Calculations on Mo3SSe2Te3 (P3m1) with hybrid DFT (HSE06) yield a density of states N(E) averaged over approximately EF ± 0.2 eV of 0.267 states/eV per atom. Calculations on TiSi5Mo2Ru4 (I4/mmm) with rMS-RPBEl yield a density of states N(E) averaged over approximately EF ± 0.4 eV of 0.492 states/eV per atom. With PET-OMat-S (machine-learned potential), we obtain for ZnGePSb (Cc) a GH of 34.93 GPa, a VRH Young's modulus of 86.84 GPa, a largest normal-mode wavenumber at the simulation cell's Brillouin-zone center of 339.5 1/cm, a VRH Poisson's ratio of 0.243, a longitudinal wave velocity of the polycrystalline aggregate of 4.580 km s⁻¹ and an isotropic aggregate VS of 2.668 km s⁻¹. With PET-OMat-S (machine-learned potential), we obtain for ZnHg2Te3 (I212121) a largest normal-mode wavenumber at the simulation cell's Brillouin-zone center of 158.4 1/cm.